Computed values

Formula  Symmetry  System  Method  Result
TlCu3SeS  C2/m  -  DFT (PBEsol)  shear modulus (VRH average) 16.69 GPa; Hill-averaged Young's modulus 44.70 GPa; highest zone-center phonon frequency of the computed cell 325.6 cm^-1; polycrystalline Poisson's ratio ν (Hill average) 0.339; vL (polycrystal) 2.974 km/s; S-wave velocity of the polycrystalline material 1.468 km/s
MgYRhCu  F-43m  -  DFT (PBEsol)  elastic constant C44 33.33 GPa; Drude ħω_p (rms average over x, y and z) 5.615 eV; mean ρ0 × λ over crystal directions 9.146 10⁻¹⁶ Ω m²; polycrystalline Poisson's ratio ν (Hill average) 0.370; vL (polycrystal) 4.479 km/s; S-wave velocity of the polycrystalline material 2.033 km/s
Mg4STe3  R3m  -  r2SCAN meta-GGA  volume per atom 31 Å³ per atom
HfVSnS6  R3  -  vdW-DF2  volume per atom 24 Å³ per atom
BaCa4Zn  P4/mmm  -  optB88-vdW  volume per atom 38 Å³ per atom
HgBe3S2Se2  Pmm2  +1.6% biaxial strain in the (001) plane  HSE06 hybrid DFT  calculated bandgap 2.5 eV
AgIn2BiI6  R3  -  vdW-DF3-opt2  volume per atom 41 Å³ per atom
Ru2N  P63/mmc  -  TM  volume per atom 11 Å³ per atom
KRbAsOF5  Imm2  -  r2SCAN meta-GGA  average distance from K to its 12 nearest neighbors 2.997 Å
MgNiP  I4/mmm  -  DFT (PBEsol)  lowest Γ-point phonon frequency excluding acoustic modes (imaginary reported as negative) 157.7 cm^-1; phonon contribution to the basal-plane electrical resistivity at room temperature 8.716 μΩ cm; ρph(300 K) along c 24.87 μΩ cm; λe-ph 0.168; electronic MFP λe (T = 300 K) 17.00 nm
WIn2AsO8  Cmmm  -  MS1  volume per atom 12 Å³ per atom
Ag2AuTlTiSe4  P-42m  -  HSE12  volume per atom 29 Å³ per atom